We ran r2SCAN+U on the (131) facet of CoCa5O6 in C2/m (CoCa5O6-terminated, with CoCa5O6 beneath) and found that its moment within spheres of topmost atoms (Co) is 2.60 μB.
When the (010) facet of LTO CuLa2O4 (O-terminated, with La beneath) is calculated with r²SCAN, the moment within spheres of topmost atoms (Cu) is 0.51 μB.
We ran r2SCAN+U on the (01-12) surface of MgMn(CO3)2 in R-3 (ending in half a plane of O over half a plane of C2O2, half a plane of O and MgMn) and found that its moment within spheres of topmost atoms (Mn) is 4.25 μB.
We ran r²SCAN on the (0001) facet of NiMn3 in P6_3/mmc (NiMn3-terminated, with NiMn3 beneath) and found that its moment within spheres of topmost atoms (Mn) is 3.84 μB and its moment within spheres of topmost atoms (Ni) is 0.35 μB.